Calculated properties

PET-MAD-S 1.6 (machine-learned potential) run on ordered Zr0.75Hf0.25O2 [Pmm2, No. 25], under uniaxial strain of +3% in the [001] direction, other dimensions fixed finished: E_strain = 8.605 meV atom⁻¹, σ_uniaxial (tensile > 0) = 7.734 GPa
MACE-MPA-0 (machine-learned potential) run on AlGaNP [Pmm2, No. 25], -0.5% uniaxial deformation along [100] finished: E_strain = 0.132 meV atom⁻¹, σ_uniaxial (tensile > 0) = -0.553 GPa
PET-MAD-S 1.6 (machine-learned potential) run on Ti3V2CN4 [R3m], +3.6% shear strain between [0001] and [1-100] finished: E_strain = 7.130 meV atom⁻¹, shear stress σs = 6.949 GPa
DFT (r2SCAN) run on ordered Cd0.5Zn0.5Ga2O4 [F-43m, No. 216], +3% uniaxial deformation along [001] finished: E_strain = 3.490 meV atom⁻¹, σ_uniaxial (tensile > 0) = 3.475 GPa
DFT (PBE) run on Al3AsSb2 [Imm2, No. 44], -3% biaxial strain parallel to (001), zero out-of-plane strain finished: E_strain = 20.95 meV atom⁻¹, average of the two in-plane principal stresses (tension taken as positive) = -4.241 GPa
PET-MAD-S 1.6 (machine-learned potential) run on CsO (caesium peroxide) [Immm, No. 71], under biaxial strain of +2% in the (100) plane finished: E_strain = 2.564 meV atom⁻¹, average of the two in-plane principal stresses (tension taken as positive) = 0.713 GPa
PET-OMat-S (machine-learned potential) run on clinoenstatite (magnesium metasilicate) [P2_1/c, No. 14], +2.4% uniaxial deformation along [100] finished: E_strain = 3.418 meV atom⁻¹, σ_uniaxial (tensile > 0) = 4.316 GPa
DFT (PBEsol) run on Co3IrGeSi3 [R3, No. 146], under uniaxial strain of +3% in the [11-20] direction, other dimensions fixed finished: E_strain = 10.70 meV atom⁻¹, σ_uniaxial (tensile > 0) = 9.473 GPa
PET-OMat-S (machine-learned potential) run on 21R-carborundum [R3m, No. 160], +0.75% uniaxial deformation along [0001] finished: E_strain = 0.860 meV atom⁻¹, σ_uniaxial (tensile > 0) = 3.657 GPa
BLYP+D3(BJ) run on ferroelectric sodium nitrite, +0.8% uniaxial deformation along [001] finished: E_strain = 0.187 meV atom⁻¹, σ_uniaxial (tensile > 0) = 0.587 GPa
revPBE+D3 run on LuRbSe2 [R-3m, No. 166], shear strain of +2.25% between the [11-20] and [1-100] directions finished: E_strain = 1.388 meV atom⁻¹, shear stress σs = 0.646 GPa
EAM (force field) run on Ni3Pt3Fe2 [Cmmm, No. 65], -3% uniaxial deformation along [010] finished: E_strain = 2.658 meV atom⁻¹, σ_uniaxial (tensile > 0) = -2.145 GPa
MEAM (force field) run on Ni9Fe2Mn [P4/mmm, No. 123], under biaxial strain of +0.75% in the (001) plane finished: E_strain = 1.011 meV atom⁻¹, average of the two in-plane principal stresses (tension taken as positive) = 1.897 GPa
SevenNet-0 (machine-learned potential) run on ordered In0.5GaAl0.5O3 [R3, No. 146], -1.5% uniaxial deformation along [1-100] finished: E_strain = 1.670 meV atom⁻¹, σ_uniaxial (tensile > 0) = -3.412 GPa
PET-OMat-S (machine-learned potential) run on ordered Hf1.5Zr0.5CN [C2/m, No. 12], +2.4% biaxial strain parallel to (001), zero out-of-plane strain finished: E_strain = 24.24 meV atom⁻¹, average of the two in-plane principal stresses (tension taken as positive) = 12.53 GPa
SevenNet-l3i5 (machine-learned potential) run on Pd5Co2Fe3 [C2/m, No. 12], under biaxial strain of -0.8% in the (100) plane finished: E_strain = 1.603 meV atom⁻¹, average of the two in-plane principal stresses (tension taken as positive) = -2.368 GPa